Simulation summary

Na3Ca2SbO6 in Fddd was studied in r²SCAN shifted to the HSE06 gap, where its refractive index at long wavelengths equals 1.75, its electronic permittivity equals 3.05, its refractive index at 589 nm equals 1.77, its birefringence at long wavelengths equals 0.018, its birefringence at 589 nm equals 0.019 and its Abbe number equals 40.